{"formula": "freestanding (112)-oriented tetragonal Hf0.5Zr0.5O2 (P42/nmc) thin film with a thickness of 8 cation layers", "case": "indices for lattice parameters 3.6, 3.6 and 5.2 Å, cation planes alternately Hf and Zr, ε_biaxial = -3%, pristine surfaces", "xc": "r²SCAN+rVV10", "remark": "not checked against measurements; the film left that phase as it relaxed, and what it became depends on the search", "effective coordination number in cation layer 1 (counted from the surface, mean of both faces)": 5.2, "effective coordination number in cation layer 2 (counted from the surface, mean of both faces)": 6.4, "effective coordination number in cation layer 3 (counted from the surface, mean of both faces)": 6.5, "effective coordination number in cation layer 4 (counted from the surface, mean of both faces)": 6.45}
{"formula": "freestanding (001)-oriented tetragonal HfO2 (P42/nmc) thin film with a thickness of 3 cation layers", "case": "clean slab with symmetry constraints, indexed to a 3.6 × 3.6 × 5.2 Å bulk cell", "xc": "r²SCAN+rVV10", "remark": "not checked against measurements; keeps its phase only while its symmetry is held", "effective coordination number in cation layer 1 (counted from the surface, mean of both faces)": 4.5, "effective coordination number in cation layer 2 (counted from the surface, mean of both faces)": 5.2}